DFT results

Task: estimate the PET-OMat-S (machine-learned potential) result for Hf4Ti2C3N3 (space group C2/m).
Answer: ΔEf -1.41 eV atom⁻¹

Q: What does r²SCAN give for TiMoP2 (space group Imm2)?
A: The ΔEf is -0.98 eV atom⁻¹.

Task: estimate the vdW-DF-cx result for Ti3W intermetallic (space group Fm-3m) (remark: doubtful: it includes the strain energy of another functional's geometry).
Answer: ΔEf 0.04 eV atom⁻¹

Task: estimate the TPSS result for W2MoCrN4 (space group P-3m1) (remark: doubtful: it includes the strain energy of another functional's geometry).
Answer: ΔEf -0.37 eV atom⁻¹

Task: estimate the PBE+D3 result for Ag6AsNO8 (space group P23) (remark: doubtful: it includes the strain energy of another functional's geometry).
Answer: ΔEf -0.28 eV atom⁻¹

Task: estimate the optB88-vdW result for lanthanum scandium oxide (LaScO3) (space group R-3c).
Answer: ΔEf -3.90 eV atom⁻¹

Q: What does GGA-PBE give for Cd10SeSTe8 (space group Cm)?
A: The ΔEf is -0.48 eV atom⁻¹.

Task: estimate the PET-OMat-S (machine-learned potential) result for Ca3Zn6As3Bi2P (space group P31m).
Answer: ΔEf -0.50 eV atom⁻¹

Q: What does GGA-PBEsol give for NaLi2Sc3N3Cl3 (space group Cm)?
A: The ΔEf is -1.66 eV atom⁻¹.

Task: estimate the PET-OMat-S+D3(BJ) (machine-learned potential) result for MgPb3I8 (space group P2/m).
Answer: ΔEf -1.04 eV atom⁻¹

Task: estimate the revPBE result for ZrGeSi4N8 (space group Pm) (remark: doubtful: it includes the strain energy of another functional's geometry).
Answer: ΔEf -0.67 eV atom⁻¹

Q: What does GGA-PBEsol give for CsTlClBr (space group P4mm) (remark: doubtful: it includes the strain energy of another functional's geometry)?
A: The ΔEf is -1.42 eV atom⁻¹.

Q: What does PBE+D3(BJ) give for MoReS4 (space group Pm)?
A: The ΔEf is -0.71 eV atom⁻¹.

Q: What does PET-MAD-S 1.6 (machine-learned potential) give for HfZrGe2S2 (space group P4mm)?
A: The ΔEf is -1.26 eV atom⁻¹.

Q: What does PBE+D3(BJ) give for BiSbSeTe2 (space group P2/m)?
A: The ΔEf is -0.25 eV atom⁻¹.

Q: What does LDA give for CaIn2 (space group P63/mmc) (remark: doubtful: it includes the strain energy of another functional's geometry)?
A: The ΔEf is -0.58 eV atom⁻¹.

Task: estimate the RPBE+D3 result for zinc-blende AlSb (remark: doubtful: it includes the strain energy of another functional's geometry).
Answer: ΔEf -0.17 eV atom⁻¹
Experiment gives AlSb (F-43m) a formation enthalpy of -50.2 kJ/mol.

Q: What does GGA-PBEsol give for Ti2Mo5 intermetallic (space group Fmmm)?
A: The ΔEf is -0.07 eV atom⁻¹.

Task: estimate the GGA-PBE result for InGaNAs (space group R3m).
Answer: ΔEf -0.07 eV atom⁻¹

Q: What does GGA-PBE give for ordered Cs0.25Rb0.25Na0.5HO (space group Cm)?
A: The ΔEf is -1.27 eV atom⁻¹.

Q: What does GGA-PBE give for hafnium tin oxide (HfSnO4) (space group Cmmm)?
A: The ΔEf is -2.54 eV atom⁻¹.

Q: What does GGA-PBEsol give for ordered Cd0.4Zn0.6S0.8Se0.2 (space group R3m)?
A: The ΔEf is -0.70 eV atom⁻¹.

Q: What does WC give for beta-Y2Si2O7 (space group C2/m) (remark: doubtful: it includes the strain energy of another functional's geometry)?
A: The ΔEf is -3.31 eV atom⁻¹.

Task: estimate the AM05 result for CdSiCS (space group P3m1) (remark: doubtful: it includes the strain energy of another functional's geometry).
Answer: ΔEf 0.08 eV atom⁻¹

Task: estimate the GGA-PBEsol result for magnesium lead titanium oxide (MgPbTi2O6) (space group I4mm).
Answer: ΔEf -2.63 eV atom⁻¹

Q: What does PBE+D3(BJ) give for HfZrN2I2 (space group R3m)?
A: The ΔEf is -1.64 eV atom⁻¹.

Task: estimate the LDA result for yttrium zirconium chloride (YZrCl2) (space group R3m).
Answer: ΔEf -1.56 eV atom⁻¹

Q: What does PET-OMat-S (machine-learned potential) give for In3NAs2 (space group P3m1)?
A: The ΔEf is 0.05 eV atom⁻¹.

Task: estimate the PBEsol+D3 result for a sheet of tin zinc selenide (SnZnSe2) (space group R3m) (1-layer slab).
Answer: ΔEf -0.23 eV atom⁻¹

Q: What does GGA-PBE give for hafnium rhodium silicide (HfRhSi) (space group P-62m)?
A: The ΔEf is -1.04 eV atom⁻¹.

Task: estimate the PET-MAD-S 1.6 (machine-learned potential) result for ordered RbCsSe1.5S1.5 (space group Cm).
Answer: ΔEf -1.00 eV atom⁻¹

Task: estimate the PBE+D3 result for Sb2SSeTe (space group R3m) (remark: doubtful: it includes the strain energy of another functional's geometry).
Answer: ΔEf -0.19 eV atom⁻¹